First-principles data

We ran HSE06 ΔSCF on r2SCAN+rVV10 geometries on a surface Zr atom (bonded to 7 O, and to O of the adsorbate; 1.5 Å below the adsorbate-free surface's top heavy atom) beside intact adsorbed O3 on bare monoclinic ZrO2(-111) (coverage 0.75 per nm²) (remark: its lab check passed, but had no case like this; its calibration, in a metal, may not carry over; less sure for a transition metal in a compound) and found that its BE(Zr 3d5/2) relative to E_vac of the surface prior to adsorption (single-line experimental calibration) is 186.80 eV.
When a Zr atom (bonded to 4 N, and to 3 N of the surface) of intact adsorbed Zr(NEtMe)4 on pristine (0001) facet of β-phase Si3N4 (adsorption density 0.67 nm⁻²) is calculated with HSE06 ΔSCF on r2SCAN+rVV10 geometries (remark: its lab check passed, but had no case like this; the surface is metastable, as it has a lower form; partly dissociated, with a bond stretched by over 18%; its calibration, in a metal, may not carry over; less sure for a transition metal in a compound), the BE(Zr 3d5/2) relative to E_vac of the surface prior to adsorption (single-line experimental calibration) is 187.16 eV.